Computed values

Cu2Co(AsO4)2 (P-1)
functional: r²SCAN+U
volume: 11.9 Å³ per atom

ScHf2ZrN4 (P2/m)
functional: r²SCAN
elastic stiffness C44: 196 GPa
elastic stiffness C55: 194 GPa
elastic stiffness C66: 175 GPa
elastic stiffness C15: -28.7 GPa
elastic stiffness C25: 29.3 GPa
elastic stiffness C35: -2.2 GPa

Ba3Pd4Ag2 (C2/m)
functional: r²SCAN
N(E_F): 0.38 per eV per atom

Ta6S (P-1)
functional: r²SCAN
5d-projected local density of states at the Fermi level per eV per tantalum atom: 0.50
3p-projected local density of states at the Fermi level per eV per sulfur atom: 0.060

Sc2Mg2CuAgAu2 (P-4m2)
functional: r²SCAN
ΔE_f: -0.52 eV per atom

La3NiBi (Pnma)
functional: r²SCAN+rVV10
ρλ along the worst axis: 242 ×10⁻¹⁶ Ω m²

CsI2Br (Pnma)
functional: r²SCAN+rVV10
effective hole mass parallel to a: 2.2 m_0
effective mass of holes in the c direction: 11 m_0
m_h* along b: 12 m_0

TlBiCoF6 (P3)
functional: r²SCAN+U
d_NN(Co–F): 2.03 Å
d_NN(Bi–F): 2.20 Å
d_NN(Tl–F): 2.71 Å

NaTlMgI4 (P21/m)
functional: r²SCAN+rVV10
calculated energy band gap: 3.63 eV

YCoIr (Imma)
functional: r²SCAN
unscreened plasma frequency: 3.62 eV
square root of the mean-square Fermi velocity: 3.82 ×10⁵ m/s
ρλ: 16.2 ×10⁻¹⁶ Ω m²
minimum plasma energy ħω_p: 3.47 eV
largest principal plasma frequency: 3.70 eV
figure of merit ρλ along the optimal transport axis: 16.1 ×10⁻¹⁶ Ω m²

NbWCrMn (F-43m)
functional: r²SCAN
σ_abs/V for a small spherical nanoparticle in water at λ = 400–700 nm: 8.3 μm²/μm³
σ_abs/V for a small spherical nanoparticle in water at λ = 700–1350 nm: 2.2 μm²/μm³

K2YbMoO4(PO4) (Ibca)
functional: r²SCAN
average K Bader charge: 0.89 e
average Yb Bader charge: 2.26 e
average Mo Bader charge: 2.70 e
average P Bader charge: 3.87 e
average O Bader charge: -1.33 e

BaCu(TeO3)2 (C2/c)
functional: r²SCAN
elastic stiffness C44: 34.0 GPa
elastic stiffness C55: 22.6 GPa
elastic stiffness C66: 12.0 GPa
elastic stiffness C15: -9.9 GPa
elastic stiffness C25: -4.6 GPa
elastic stiffness C35: -11.7 GPa

Pd2CuSn (Fm-3m)
functional: r²SCAN
real dielectric function ε_1(633 nm): -5.8
Im(ε) at 633 nm: 7.0

K5FeO4 (Pbca)
functional: r²SCAN+U
volume: 19.1 Å³ per atom

La3Pt4Ga7 (C2/m)
functional: r²SCAN
interband imaginary permittivity ε″ at 3 eV: 11
interband imaginary permittivity ε″ at 5 eV: 8.6

RbCeSe2 (R-3m)
functional: r²SCAN+rVV10
Bader volume averaged over Rb sites: 29.0 Å³
Bader volume averaged over Ce sites: 21.7 Å³
Bader volume averaged over Se sites: 40.5 Å³

Cr2TiO4 (I41/amd)
functional: r²SCAN+U shifted to the HSE06 gap
direct absorption edge (α = 1 μm⁻¹): 3.20 eV
calculated optical absorption onset relative to E_g: 0.45 eV
direct absorption edge (α = 10 μm⁻¹): 3.63 eV
α_dir(589 nm): 0.00 per μm
ideal PCE at 0.5 μm absorber thickness (direct transitions only): 2.4 %

cubic antiperovskite Ba3AsN
functional: r²SCAN + spin-orbit coupling
split-off energy Δ_so: 0.094 eV
valence-band spin splitting Δ_v: 0.00 meV
valence-band spin-splitting strength α_v: 0.00 eV Å
conduction-band spin splitting: 0.00 meV
spin-splitting parameter α of the conduction band: 0.00 eV Å

C12H16O5 (P-1)
functional: r²SCAN+rVV10
electron effective mass m_n* (density of states): 5.4 m_0
effective density of states at the conduction band edge at 300 K: 3.1e+20 per cm³
energy separation between the two lowest conduction bands: 0.00 eV
hole effective mass m_h*: 2.6 m_0
m_h* (DOS): 5.4 m_0
valence band effective density of states N_v at 300 K: 3.2e+20 per cm³

LaMn4Se8 (R-3m)
functional: r²SCAN+rVV10
magnetic moment: 1.15 μB per atom

BiMg2ZrO6 (R3)
functional: r²SCAN
spin splitting between the valence band edges: 1.36 eV
energy separation between the spin-up and spin-down conduction band minima: 3.77 eV

IrPt3 (P4/nmm)
functional: r²SCAN
ΔE_f: 0.01 eV per atom

RbK3Mn2F12 (P-4m2)
functional: r²SCAN+U shifted to the HSE06 gap
direct absorption edge (α = 1 μm⁻¹): 6.04 eV
calculated optical absorption onset relative to E_g: 0.26 eV
direct absorption edge (α = 10 μm⁻¹): 6.63 eV
α_dir(589 nm): 0.00 per μm
ideal PCE at 0.5 μm absorber thickness (direct transitions only): 0.0 %